Calculated properties

| compound | functional | high-frequency dielectric constant ε_∞ (r2SCAN) |
|---|---|---|
| pseudobrookite-type Ga2TiO5 | r2SCAN | 4.39 |